We ran rev-vdW-DF2//r2SCAN+rVV10 on the etch step *OH + *OH → *O + H2O(g) (H2O forming from OH and a neighbouring OH; once the site has reacted with 2 HF) on pristine IrO₂(110) surface (in-plane supercell area: 1.20 nm2) (remark: not checked against measurements; its electronic state is in doubt; other bonds change too; the initial surface may have a lower form) and found that its reverse barrier (from the adsorbed products) is 1.30 eV. We ran HISS on a germanium dangling bond with two Si back-bonds and one Ge back-bond near the SiO₂/Si₀.₅Ge₀.₅(001) interface, Si₀.₅Ge₀.₅ relaxed (1.4 Å into the Si0.5Ge0.5 from interface 1, total charge +1, reaction: Ge-H + H on an anion → bare Ge + H2) (remark: one path at one site in one model; the same calculation in HSE06 missed its lab check) and found that its reverse barrier is 0.42 eV. We ran RPBE on an As dangling bond (backed by three Ga) near the interface of HfO2 on GaAs(110) (1.2 Å into the GaAs from interface 2, the lower (110) face of GaAs against HfO2, total charge 0, reaction: As• + NH3 → As-NH2 + H) (remark: one path at one site in one model; the released atom ends up bonded, not free; the climb out of an intermediate well exceeds this barrier; more than one step, with one saddle converged; not checked against measurements) and found that its reverse barrier is 0.34 eV. We ran HSE06-D3(BJ)//r2SCAN+rVV10 on the reaction AlMe3 → AlMe2* + Me* (dissociative adsorption) on SiO₂(0001) (α-quartz, bare, siloxane termination) (computational cell spanning 1.44 nm^2) (remark: r2SCAN+rVV10 missed its lab check on barriers; another bond may react more easily; may be largely strain) and found that its reverse barrier is 0.06 eV. When a Si dangling bond (backed by two Si and one O) near the interface of HfO2 on Si(001) (0.6 Å into the Si from interface 2, the lower (001) face of Si against HfO2, total charge 0, reaction: Si• + H2O → Si-OH + H) is calculated with HISS (remark: one path at one site in one model; the released atom ends up bonded, not free; an end point may not be fully relaxed; more than one step, with one saddle converged; not checked against measurements), the reverse barrier is 1.51 eV. When an O vacancy near the SiO₂/GaN interface, polar faces of GaN (1.1 Å into the amorphous SiO2 from interface 2, the N face, (000-1), of GaN against SiO2, total charge 0, reaction: Si-Si + H2O → Si-OH + H-Si) is calculated with r2SCAN+rVV10 (remark: one path at one site in one model; an end point may not be fully relaxed; the path dips below its end; not checked against measurements), the reverse barrier is 1.56 eV and the reaction energy (final less initial state) is 0.42 eV. When the reaction Hf(NMe2)4 → Hf(NMe2)3* + NMe2* (dissociative adsorption) on clean ZnO(10-10) (wurtzite) (1.34 nm² simulation cell) is calculated with r2SCAN+rVV10 (remark: this method missed its lab check on barriers; a higher saddle may lie on the way; crowded by its periodic images; the saddle covers only a later part of the step; the saddle covers only part of the step), the reverse barrier is 0.10 eV. We ran HSE06-D3(BJ)//r2SCAN+rVV10 on the reaction NH2* → NH* + H* (decomposition of an adsorbed fragment; the group's H moves to a surface Ge atom that is two bonds from its site, and its N atom bonds to a surface Ge atom that is bonded to its site) at neighbouring atoms of two dimers in one row (Ge-NH2 and Ge-H) on otherwise clean Ge(001)-2×1 (2.56 nm² cell) (remark: r2SCAN+rVV10 missed its lab check on barriers; a spin crossing wasn't calculated; a state with two lone dangling bonds may have a lower, spin-polarized form; its electronic state is in doubt; may be too high, as neighbouring dimers tilt alike at a saddle) and found that its reverse barrier is 1.15 eV. We ran HSE on oxygen vacancy near the a-Al₂O₃/a-SiO₂ interface (5.2 Å into the amorphous Al2O3 from interface 1, total charge 0, reaction: among the atoms of the O vacancy + H2, a step that breaks Al-O, Al-H, Al-H, Al-O, Al-H and Al-O and forms Al-O, Al-O, Al-O and Al-H) (remark: one path at one site in one model; a more direct path may be much lower; the products have a lower arrangement; the end differs between HSE06 and r2SCAN; not checked against measurements) and found that its reverse barrier is 0.37 eV. When near-interface trivalent silicon (two Si back bonds, one O back bond), Al₂O₃ on Si(001) (0.6 Å into the Si from interface 2, the lower (001) face of Si against Al2O3, total charge 0, reaction: Si• + HF → Si-F + H) is calculated with r2SCAN+rVV10 (remark: one path at one site in one model; the released atom ends up bonded, not free; an end point may not be fully relaxed; more than one step, with one saddle converged; not checked against measurements), the reverse barrier is 1.83 eV. When a Si dangling bond (backed by three Si, a centre of the Pb family) near the interface of SiO2 on Si0.75Ge0.25(110) strained to Si (0.7 Å into the Si0.75Ge0.25 from interface 2, total charge 0, reaction: Si• + H2O → Si-OH + H) is calculated with LC-ωPBE (remark: one path at one site in one model; the bonds that change differ from those named; the released atom ends up bonded, not free; the products have a lower arrangement; not checked against measurements), the reverse barrier is 0.61 eV. When the etch step *PH2 + *PH → *P + PH3(g) (PH3 forming from PH2 and a neighbouring PH; once the site has reacted with 3 HF) on bare GaP(110) (1.25 nm² cell) is calculated with r2SCAN+rVV10 (remark: not checked against measurements; the initial surface may have a lower form; the product's form varies between like surfaces), the reverse barrier (from the adsorbed products) is 0.36 eV. When an O vacancy near the interface of amorphous La2O3 on amorphous SiO2 (1.2 Å into the amorphous SiO2 from interface 1, total charge 0, reaction: Si-Si + HF → Si-F + H-Si) is calculated with HSE (remark: one path at one site in one model; may include a change elsewhere in the stack; the products have a lower arrangement; not checked against measurements), the reverse barrier is 2.77 eV and the reaction energy (final less initial state) is -1.17 eV. We ran RPBE on a regular Si-O bond near the interface of SiO₂-covered polar 4H-SiC faces (0.1 Å into the amorphous SiO2 from interface 1, the Si face, (0001), of 4H-SiC against SiO2, total charge 0, reaction: Si-O + H2O → Si-OH + H-O) (remark: one path at one site in one model; the bonds that change differ from those named; the climb out of an intermediate well exceeds this barrier; more than one step, with one saddle converged; not checked against measurements) and found that its reverse barrier is 0.04 eV. When the etch step (*Si)Si(OH)3 + H2O(g) + H2O(g) → *SiH + H2O(g) + Si(OH)4(g) (H2O breaking the last Si-Si back bond, with a second H2O as the proton's relay; once the site has reacted with 2 H2O) on slab of Si(110) whose top-layer atoms are each capped with one H (lateral cell size: 1.25 nm²) is calculated with HSE06-D3(BJ)//r2SCAN+rVV10 with a ωB97M-V cluster correction (remark: r2SCAN+rVV10 missed its lab check on barriers; a lower path may exist; in some methods the barrier is that of a needless saddle; may include the relief of strain in an etched pit; the relay never takes the proton), the reverse barrier (from an intermediate) is 3.67 eV. When the reaction TiCl4 → TiCl3* + Cl* (dissociative adsorption) on bare GaN(10-10) (computational cell spanning 0.99 nm^2) is calculated with HSE06-D3(BJ)//r2SCAN+rVV10 (remark: r2SCAN+rVV10 missed its lab check on barriers; a higher saddle may lie on the way; other bonds change too; the saddle covers only a later part of the step; the saddle covers only part of the step), the reverse barrier is 0.29 eV.